Within PBEsol+D3(BJ), Cl6 K1 Mg1 Sb1 in P312 (remark: doubtful: it relaxed to a cell whose proportions differ from the given one's by over 8%) is found to have a second-order elastic constant C44 of 8.82 GPa, a ν_VRH of 0.392, a longitudinal sound velocity vl (polycrystalline) of 3.710 km s⁻¹, a polycrystalline transverse sound velocity of 1.562 km s⁻¹ and an elastic-constant Debye temperature TD of 176.4 K. Within r²SCAN, a (101̄0) slab of N1 Sc3 Zn1 in R3̄c (thickness t = 5.3 Å) is found to have a calculated band-gap energy of 0.00 eV. Within r²SCAN, a substitutional Sn impurity at the P site in Al3 As5 In3 P1 in P1 (1 in every 4 substituted) is found to have a length of lattice vector a of 4.146 Å, a cell length b of 8.319 Å, a unit-cell edge length c of 9.319 Å, an average of the 4 shortest interatomic distances from the doping site of 2.681 Å and a lattice volume change on a per-atom basis of 1.537 %. Ge1 O8 V3 in Immm was studied in r²SCAN, where its magnetic moment equals 0.25 μ_B/atom. A (001) slab of Nb1 Ni1 O4 in C2/m (thickness t = 18.4 Å) was studied in HSE06, where its magnetic moment equals 0.17 μ_B/atom. A (112̄0) slab of Lu1 O3 Y1 in R3c (thickness t = 8.5 Å) was studied in HSEsol (remark: doubtful: it includes the strain energy of another functional's geometry), where its surface energy per unit area equals 1.44 J/m^2. Ag1 Al2 Cu1 Se4 in Amm2 was studied in PET-MAD-S 1.6 (machine-learned potential), where its volume per atom equals 23.1 Å^3/atom. Within HSE06, neutral antisite As on the In sublattice in As4 Ga3 In2 Sb1 in I4̄m2 (30-atom host supercell, chemical potentials taken from the elemental phases) (remark: doubtful: it includes the strain energy of another functional's geometry) is found to have an energy of formation of 1.72 eV.